| crystal | space group | theory | resistivity times mean free path, ρλ (in the basal plane) [10⁻¹⁶ Ω m²] | resistivity times mean free path, ρλ (along c) [10⁻¹⁶ Ω m²] |
|---|---|---|---|---|
| V3Nb | P4/mmm | r2SCAN | 4.044 | 3.776 |